w-BN, +0.8% biaxial strain in the (11-20) plane | DFT (PBEsol) | out-of-plane strain ε⊥ for the (11-20) orientation: -0.162 %
Ta3Nb [Fm-3m] | PET-OMAD-S (machine-learned potential) | bulk modulus B: 169 GPa